Calculated properties

formula, space group, functional, calculated band gap Eg [eV]
LaAuOS, No. 129, PBEsol, 0.40